compound & system & method & remark & result \\
\hline
N2O adsorbed on bare θ-TaN(0001), ending in Ta & coverage 1.12 per nm², intact & r2SCAN+rVV10 & the surface is metastable, as it has a lower form; at best metastable, as a reacted form is lower in r2SCAN+rVV10 & shortest bond from adsorbate N to surface Ta 2.10 angstrom; shortest bond from adsorbate O to surface Ta 2.14 angstrom; largest Δr(N–N) upon adsorption 0.259 angstrom; largest N-O bond length change upon adsorption 0.209 angstrom \\
N2 on Si-terminated TaSi2(10-12) & - & rev-vdW-DF2 & - & shortest N–Ta bond length between adsorbate and surface 2.18 angstrom; intramolecular N–N bond length of the adsorbed species 1.12 angstrom \\